Simulation summary

oxygen interstitial near the interface between orthorhombic HfO2(100) and amorphous SiO2, on the a-SiO2 side, 4.8 Å from interface 1, bonds to Si: 2 at charge 0, 2 at charge -2
functional: HSE06
remark: one site in one model; the defect moves or rebonds away from this site; its depth differs with its charge
net spin moment of the cell at charge -1: 1 μ_B
length of the shortest bond formed by the O atom, with Si, charge state -1: 1.593 Å
net atomic charge on the O atom from IAO population analysis, charge state -1: -0.91 e
Hirshfeld spin on the main spin-bearing atom, O, q = -1: 0.81 μ_B

an O vacancy with 2 N in place of 2 O beside it near the interface of SiO2 on the polar faces of GaN, 0.7 Å into the amorphous SiO2 from interface 1, the Ga face, (0001), of GaN against SiO2
functional: HSE06
remark: one site in one model; the defect moves or rebonds away from this site
net spin moment of the cell at charge +1: 1 μ_B
Hirshfeld spin on the main spin-bearing atom, N, q = +1: 0.75 μ_B

extra carbon atom in an interstitial position near the SiO2/SiC(11-20) boundary (4H polytype), 1.3 Å into the amorphous SiO2 from interface 2, bonded to 1 C + 1 H + 1 O + 1 Si at charge +2, bonded to 1 O + 2 Si at charge -2
functional: HSE06
remark: one site in one model
net spin moment of the cell at charge -2: 0.00 μ_B
length of the shortest bond formed by the C atom, with O, charge state -2: 1.447 Å
net atomic charge on the C atom from IAO population analysis, charge state -2: -0.76 e

interstitial O near the interface of SiO2 on the polar faces of Al0.25Ga0.75N, 2.4 Å into the Al0.25Ga0.75N from interface 2, the N face, (000-1), of Al0.25Ga0.75N against SiO2, bonded to 2 Al + 2 Ga at charge +2, bonded to 2 Al + 1 Ga at charge -2
functional: HSE06
remark: one site in one model; the defect moves or rebonds away from this site; its depth differs with its charge
net spin moment of the cell at charge +1: 1 μ_B
length of the shortest bond formed by the O atom, with Al, charge state +1: 1.830 Å
net atomic charge on the O atom from IAO population analysis, charge state +1: -0.83 e
Hirshfeld spin on the main spin-bearing atom, N, q = +1: 0.57 μ_B